Computed values

Within GGA-PBE, a sheet of HfMoTe4 (-0.8% biaxial strain in its plane) is found to have a work function of 5.15 eV.
A sheet of TiSnSSe3 was studied in GGA-PBE, where its work function equals 5.60 eV.